DFT results

With HSE06 on r2SCAN geometries, we obtain for a Zn atom (bonded to 4 O at 1.91 to 2.07 Å) in amorphous InGaZnO4 of low density (4.75 g/cm³) (defect-free, quenched sample 7) (remark: such values missed their lab check; a learned potential made the glass) a ⁶⁷Zn NMR quadrupolar coupling parameter C_Q of -22.6 MHz.

With LAK on r2SCAN geometries, we obtain for a Zn atom (bonded to 4 O at 1.97 to 2.04 Å) (the lower in coupling of 2 such) in amorphous indium-zinc oxide (1:2 In:Zn) (defect-free, melt-quenched sample 2) (remark: such values missed their lab check; a learned potential made the glass) a ⁶⁷Zn NMR quadrupolar coupling parameter C_Q of -10.6 MHz.